DFT results

Task: estimate the DD-PBE0 on HSE06 geometries result for the point defect H_{i} in α-Ge (at the measured lattice, charge 0, spin 1/2, about D3d symmetry, nucleus: Ge with 4 Ge at 2.43 to 2.45 Å, 5.92 Å from the atom with the most spin, mean of 6 alike) (remark: this charge is never the stable one; probably depends on the cell's size; the isotropic part lacks core polarization).
Answer: isotropic hyperfine coupling A_iso of the ⁷³Ge nucleus -15.2 MHz and ⁷³Ge axial hyperfine parameter b (defined by A∥ = a + 2b) -0.18 MHz

Q: What does r2SCAN on HSE06 geometries give for Al on Ge's site next to N on O's site in rutile GeO2 (P42/mnm) (charge +1, spin 1/2, about C1 symmetry, nucleus: Ge with 5 O at 1.84 to 1.92 Å and 1 N at 1.94 Å, 1.94 Å from the atom with the most spin) (remark: this charge is never the stable one; the isotropic part lacks core polarization)?
A: The isotropic hyperfine coupling A_iso of the ⁷³Ge nucleus is 14.6 MHz and the ⁷³Ge axial hyperfine parameter b (defined by A∥ = a + 2b) is 0.46 MHz.